DFT results

Formula	Symmetry	System	Theory	Remark	Result
ZrSi₂	Cmcm	free-standing [100] NW (diameter 1.32 nm), wire stoichiometry Zr₁₀Si₂₀, 30-atom 1D unit cell, axial current, 300 K, resolved by projection on spheres around the atoms	r2SCAN	partly reconstructed from the ideal cut	fraction of the ballistic conductance carried by undercoordinated atoms 77.0 %
TiAl	P4/mmm	free-standing 2.31 nm thick (111) film, indices of the four-atom cell, 10 atomic layers, 300 K, current along [1-10], by projection on atomic spheres	r2SCAN	a lower magnetic state may have been missed; magnetic here, unlike the bulk, perhaps spuriously; functionals differ widely on its moments	fraction of the ballistic conductance carried by layer 1 from the top (Al/Ti) 7.2 %; fraction of the ballistic conductance carried by layer 2 from the top (Al/Ti) 10.1 %; fraction of the ballistic conductance carried by layer 3 from the top (Al/Ti) 10.4 %; fraction of the ballistic conductance carried by layer 4 from the top (Al/Ti) 11.0 %; fraction of the ballistic conductance carried by layer 5 from the top (Al/Ti) 11.4 %
OsAl	Pm3̄m	freestanding 4.03 nm thick membrane with (110) surface orientation, made, 19 atomic layers thick, [001] transport at 300 K, states projected onto atom-centered spheres	r2SCAN	-	fraction of the ballistic conductance carried by layer 13 from the top (Al/Os) 5.1 %; fraction of the ballistic conductance carried by layer 14 from the top (Al/Os) 5.2 %; fraction of the ballistic conductance carried by layer 15 from the top (Al/Os) 5.2 %; fraction of the ballistic conductance carried by layer 16 from the top (Al/Os) 5.0 %; fraction of the ballistic conductance carried by layer 17 from the top (Al/Os) 4.6 %; fraction of the ballistic conductance carried by layer 18 from the top (Al/Os) 5.6 %
Pt₂Al₃	P3̄m1	freestanding 1.06 nm thick membrane with (011̄2) surface orientation, made, 15 atomic layers thick, [21̄1̄0] transport at 300 K, states projected onto atom-centered spheres	r2SCAN	-	fraction of the ballistic conductance carried by layer 7 from the top (Al) 1.2 %; fraction of the ballistic conductance carried by layer 8 from the top (Al/Pt) 15.4 %
TiSi₂	Fddd	freestanding 0.87 nm thick membrane with (111) surface orientation, made, cell setting a shortest and c longest, 14 layers thick, Si termination top and bottom with the cut 0.28 Å above the next Si layer, ordered adsorbed H at 4.4 nm⁻² on the top side only, 300 K, current flowing along [11̄0], decomposed by projecting onto atomic spheres	r2SCAN	-	fraction of the ballistic conductance carried by the adsorbed H atoms 0.2 %; fraction of the ballistic conductance carried by layer 1 from the top (Si) 2.5 %; fraction of the ballistic conductance carried by layer 2 from the top (Si) 2.3 %; fraction of the ballistic conductance carried by layer 3 from the top (Si) 2.5 %; fraction of the ballistic conductance carried by layer 4 from the top (Ti) 17.2 %; fraction of the ballistic conductance carried by layer 5 from the top (Ti) 14.9 %
VSi₂	P6₂22	freestanding 1.07 nm thick membrane with (101̄1) surface orientation, made, atomic layers: 23, termination: Si on both faces, as-cut spacing to next Si layer: 0.60 Å, temperature: 300 K, transport direction: [12̄10], projection: atomic spheres	r2SCAN	magnetic here, unlike the bulk, perhaps spuriously; functionals differ widely on its moments	fraction of the ballistic conductance carried by layer 7 from the top (Si) 0.3 %; fraction of the ballistic conductance carried by layer 8 from the top (Si) 0.4 %; fraction of the ballistic conductance carried by layer 9 from the top (Si) 0.4 %; fraction of the ballistic conductance carried by layer 10 from the top (Si) 0.3 %; fraction of the ballistic conductance carried by layer 11 from the top (V/Si) 10.3 %; fraction of the ballistic conductance carried by layer 12 from the top (V) 7.8 %
Pt2Si	I4/mmm	free-standing 0.77 nm diameter [100] nanowire, 12 atoms per repeat, as Pt8Si4, 300 K, current along the wire, by projection on atomic spheres	r2SCAN	-	fraction of the ballistic conductance carried by undercoordinated atoms 83.0 %
Al3Zr	I4/mmm	free-standing 1.36 nm diameter [110] nanowire, D023 structure, 48 atoms per repeat, as Al36Zr12, 300 K, current along the wire, by projection on atomic spheres	r2SCAN	magnetic here, unlike the bulk, perhaps spuriously; functionals differ widely on its moments; its moments gain little, and may vanish with more k-points	fraction of the ballistic conductance carried by undercoordinated atoms 67.0 %
Ta₂N	P3̄m1	free-standing [0001] NW (diameter 0.65 nm), wire stoichiometry Ta₈N₄, 12-atom 1D unit cell, axial current, 300 K, resolved by projection on spheres around the atoms	r2SCAN	magnetic here, unlike the bulk, perhaps spuriously; another spin state competes; very sensitive to the Fermi level	fraction of the ballistic conductance carried by undercoordinated atoms 78.0 %
ScAl	Pm3̄m	freestanding 4.06 nm thick membrane with (110) surface orientation, made, 17 atomic layers thick, [001] transport at 300 K, states projected onto atom-centered spheres	r2SCAN	-	fraction of the ballistic conductance carried by layer 7 from the top (Al/Sc) 5.9 %; fraction of the ballistic conductance carried by layer 8 from the top (Al/Sc) 5.8 %; fraction of the ballistic conductance carried by layer 9 from the top (Al/Sc) 5.7 %; fraction of the ballistic conductance carried by layer 10 from the top (Al/Sc) 5.8 %; fraction of the ballistic conductance carried by layer 11 from the top (Al/Sc) 5.9 %; fraction of the ballistic conductance carried by layer 12 from the top (Al/Sc) 5.7 %
TaN	P-6m2	free-standing 3.03 nm thick (0001) film, 21 atomic layers, both faces Ta-terminated, 300 K, current along [11-20], by projection on atomic spheres	r2SCAN	magnetic here, unlike the bulk, perhaps spuriously; functionals differ widely on its moments; another spin state competes	fraction of the ballistic conductance carried by layer 7 from the top (Ta) 1.8 %; fraction of the ballistic conductance carried by layer 8 from the top (N) 0.1 %; fraction of the ballistic conductance carried by layer 9 from the top (Ta) 1.4 %; fraction of the ballistic conductance carried by layer 10 from the top (N) 0.2 %; fraction of the ballistic conductance carried by layer 11 from the top (Ta) 1.7 %
TaC	Fm3̄m	freestanding 1.93 nm thick membrane with (111) surface orientation, made, 15 atomic layers thick, Ta-terminated top and bottom, current in the [101̄] direction at 300 K, site-projected within atomic spheres	r2SCAN	-	fraction of the ballistic conductance carried by layer 7 from the top (Ta) 11.9 %; fraction of the ballistic conductance carried by layer 8 from the top (C) 3.5 %